carbon (Fd-3m) / PBE+D3(BJ) / computed largest gap near E_F 4.300 eV / computed E_LUMO − E_HOMO 4.300 eV; vs measured: band gap 5.5 eV (diamond, 298 K)
BaPbSn2O6 (Pmm2) / HSE06 / computed band gap 2.21 eV
ThCr2Si2-type BaPd2As2, (100) slab, d_slab = 8.9 Å / vdW-DF-cx / work function φ 3.78 eV
InGa3AsPSb2 (Cm), (010) surface, 4.2 Å film / MACE-MPA-0 (machine-learned potential) / surface energy γ 0.39 J/m^2
BaS (P63/mmc), (11-20) surface, 4.4 Å film / WC / IP 4.36 eV; vs measured: BaS (cubic, Fm-3m): ionisation energy 4.9 eV (298 K, photoelectric threshold)
carbon dioxide (P3_121), (0001) slab, d_slab = 4.6 Å / PBE+D3(BJ) / computed band gap 5.48 eV
Al5PAs4 (R3m) / PBEsol / lattice parameter a 3.987 Å / cell parameter along the c axis 48.83 Å / crystallographic density D_x 3.450 g/cm^3 / average distance from each atom to its closest neighbor 2.430 Å / minimum nearest-neighbour distance 2.373 Å
Zr2In2CN3 (P4/mmm) / LDA (remark: doubtful: it includes the strain energy of another functional's geometry) / alloy formation enthalpy from the Pm-3m parent compounds In4CN3 and Zr4CN3 106.7 meV per atom
B3 magnesium selenide, (110) slab, d_slab = 6.3 Å / HSE06@PBE / E_vac − E_CBM 3.02 eV
HfPtSi2 (Pmn2_1), (100) slab, d_slab = 6.2 Å / PBE / average distance from each atom to its closest neighbor 2.544 Å / distance between the top and bottom atomic planes of the slab 4.434 Å / minimum nearest-neighbour distance 2.425 Å
Ag3Pt (Pm-3m), (111) surface, 4.6 Å film / PBEsol / average distance from each atom to its closest neighbor 2.752 Å / distance between the top and bottom atomic planes of the slab 2.423 Å / minimum nearest-neighbour distance 2.752 Å
SnSi4C5 (Cm) / PET-OMAD-S (machine-learned potential) / shear modulus (VRH average) 144.1 GPa / Young's modulus (Voigt–Reuss–Hill average) 346.2 GPa / largest normal-mode wavenumber at the simulation cell's Brillouin-zone center 847.1 1/cm / Poisson's ratio (Hill) 0.202 / estimated Vickers hardness (empirical correlation) 21.75 GPa / v_L (polycrystal) 9.494 km/s
ScAlN2 (Cm), Cd substituting for Al, under +1.5% of biaxial strain in the (10-10) plane ({211} on the underlying cubic axes), 1 in 9 / mBJ / total magnetic moment per cell 1 μ_B / largest atomic spin magnetic moment 0.288 μ_B
NaAlGe (P4/nmm), (100) surface, 4.2 Å film / PET-OMat-S (machine-learned potential) / surface energy γ 0.51 J/m^2
face-centered cubic iridium / r2SCAN / lattice parameter a 3.853 Å; vs measured: a = 3.84 Å
cerium monotelluride, slab model of the (001) surface, ca. 12 Å thick, outermost tellurium exchanged for sulfur / PBEsol / magnetic moment 0.59 μB/atom
RbKCl2 (P4/mmm) / PBE / lattice parameter a 3.917 Å / cell parameter along the c axis 15.70 Å
Fe2CoNi5 (Pmmm), neutral Ni vacancy (V_Ni) (site 4 of 4), 32 atoms per supercell, pure elements as reference / r2SCAN (remark: doubtful: it includes the strain energy of another functional's geometry) / formation energy 2.12 eV
TaWMo2Si8 (Cmm2), (010) slab, d_slab = 11.8 Å / PBEsol / work function φ 4.46 eV
Mo3Fe3Al2C2 (P-4m2) / MACE-MPA-0 (machine-learned potential) / stiffness matrix element C44 72.15 GPa / Poisson's ratio (Hill) 0.323
Zn5S3Te2 (C2), (100) surface, 13.4 Å film / PBEsol / IP 5.45 eV
WMoSi4 (Cmme), (110) slab, d_slab = 3.9 Å / PBEsol / surface energy γ 2.81 J/m^2
alpha-cadmium sulphate, neutral Cd vacancy (V_Cd), 24-atom supercell / r²SCAN+D3(BJ) / total magnetic moment per cell 2 μ_B / largest atomic spin magnetic moment 0.299 μ_B
Zn5SSe4 (I-4m2) / Stillinger-Weber (force field) / average volume per atom 22.2 Å³/atom